Computed values

compound  symmetry  system  functional  remark  ionization potential [eV]
Cu2HgSiS2Se2  Fmm2  (110) surface, 13.9 Å film  HSE  -  6.1
PdKCsH4(100) surface  I-4m2  d_slab = 12.1 Å  r2SCAN+D3(BJ)-ATM  -  4.5
YInSe3  P21/m  (100) surface, 7.0 Å film  HSE12  -  6.4
RbK2P  Fm-3m  (110) surface, 14.0 Å film  MS1  -  2.4
TlBeBr3(001) surface  C2/m  d_slab = 5.4 Å  r²SCAN  -  6.9
Pb5SSe3Te(100) surface  I4mm  d_slab = 6.5 Å  BLYP  -  4.3
ordered Ga0.4Al0.6Sb(100) surface  I-4m2  d_slab = 4.3 Å  DFT-LDA  -  5.2
HgK2Te2(110) surface  C2/m  d_slab = 14.6 Å  PBEsol+D3  -  3.5
Co2CdF6(10-10) surface  P-31m  d_slab = 9.0 Å  r²SCAN  -  5.6
Hf3S3Se2Te  -  2D form  AM05  doubtful  5.5
Sc2Se3(010) surface  P2_1/m  d_slab = 9.5 Å  DFT-LDA  -  5.9
HgCu2GeS3Te(010) surface  Cm  d_slab = 4.0 Å  r²SCAN  -  5.8
Li2TeS3  P21/c  (010) surface, 17.0 Å film  DFT-LDA  -  6.2
PbMgSSe(11-20) surface  P-6m2  d_slab = 6.0 Å  r²SCAN  -  5.1
zircon-type ScVO4  I41/amd  (110) surface, 4.8 Å film  vdW-DF3-opt2  -  8.0
SnInBr3(11-20) surface  R3c  d_slab = 15.9 Å  GGA-PBEsol  -  5.6
BaV2F6  P-31m  (10-11) surface, 14.3 Å film  HSE  not the ground state  4.0
Sn2TiS6  R-3  2D form, 2-layer-thick film  DFT-LDA  doubtful: the cells may differ in a second way, such as a distortion that only some of them made, so their differences needn't come from the stated change  6.8
Zn6S5Se  P31m  (10-10) surface, 5.7 Å film  HSE  -  6.8
SnHgSe(11-20) surface  P3m1  d_slab = 8.3 Å  r²SCAN  -  4.9
BiSO  I4/mmm  (100) surface, 3.9 Å film  DFT-LDA  -  5.5
Zn3Be2SSe4(100) surface  I-4m2  d_slab = 3.8 Å  GGA-PBEsol  -  5.5
TaCuSrS4(100) surface  P2_1/m  d_slab = 11.1 Å  HSE  -  5.5
GaNaK2As2  -  (010) slab, ~7 Å thick, outermost K replaced by Cs  HSE  -  1.7